C3 Hf1 Nb1 Ta1 (010) surface (No. 44), 6.7 Å slab; DFT-PBEsol; DOS within ~0.2 eV of EF 0.278 states/eV per atom
Ag3 Zn1, (111) film, approx. thickness 9 Å, Sn instead of the outermost Ag; WC (remark: doubtful); DOS within ~0.2 eV of EF 0.294 states/eV per atom
ZrAgGe (I4/mmm), (001) surface, 21.5 Å film; DFT-PBE; DOS within ~0.2 eV of EF 0.414 states/eV per atom
Ge2 La1 Mn2 (101) surface (No. 139), 3.8 Å slab; DFT-PBE; DOS within ~0.2 eV of EF 0.853 states/eV per atom; electron spin polarization in an energy window around EF -11.71 %; maximum site-projected spin moment 3.401 μB
Bi1 Ce2 O2 (101) surface (No. 139), 3.8 Å slab; DFT-PBEsol (remark: doubtful); DOS within ~0.2 eV of EF 2.165 states/eV per atom
HfZrCN (P4/mmm), (110) surface, 9.2 Å film; DFT-PBE; DOS within ~0.2 eV of EF 0.183 states/eV per atom
rock-salt HfC (001) surface, 11.6 Å slab; DFT (LDA); DOS within ~0.2 eV of EF 0.154 states/eV per atom
Au1 Pd1 Sn8 (100) surface (No. 21), 13.2 Å slab; DFT-r2SCAN (remark: doubtful); DOS within ~0.2 eV of EF 0.438 states/eV per atom
C49 HfSi2 (Cmcm), (001) surface, 7.3 Å film; DFT-r2SCAN; DOS within ~0.2 eV of EF 0.327 states/eV per atom
C1 Hf2 Si1 (100) surface (No. 44), 6.2 Å slab; DFT-r2SCAN; DOS within ~0.2 eV of EF 0.566 states/eV per atom
O4 Ru1 W1 (100) surface (No. 65), 6.8 Å slab; DFT-PBE (remark: doubtful); DOS within ~0.2 eV of EF 0.754 states/eV per atom
Se4 Sn1 Ta1 (No. 10), sheet, 2 ML; DFT (LDA) (remark: doubtful: the cells may differ in a second way, such as a distortion that only some of them made, so their differences needn't come from the stated change); DOS within ~0.2 eV of EF 0.402 states/eV per atom
Ba2 Nb1 O6 Y1, (110) film, approx. thickness 9 Å, Te instead of the outermost O; DFT-PBEsol (remark: doubtful); DOS within ~0.2 eV of EF 0.406 states/eV per atom
Co1 Cu1 Ni1 (No. 44); PW91; DOS within ~0.2 eV of EF 1.170 states/eV per atom; mean magnitude of the group velocity on the Fermi surface 2.348 10⁵ m/s; electron spin polarization in an energy window around EF -73.11 %; maximum site-projected spin moment 1.657 μB
L12 AlFe3 (111) surface, 4.2 Å slab; DFT-PBEsol; DOS within ~0.2 eV of EF 1.150 states/eV per atom; electron spin polarization in an energy window around EF -55.32 %; maximum site-projected spin moment 2.386 μB
Rh3 Si2 (0001) surface (No. 164), 20.2 Å slab; DFT-PBE; DOS within ~0.2 eV of EF 0.404 states/eV per atom